Computed values

crystal, space group, case, theory, theoretical widest gap near the Fermi level [eV], theoretical gap between filled and empty levels [eV], expt.
PbS, P6_3mc, "Cl_S center, substitution level 1/18", rev-vdW-DF2, 0.273, 0.000, "PbS (phase not stated): band gap = 0.4 eV (298 K, depends on assumed effective masses, p-n junction measurements)"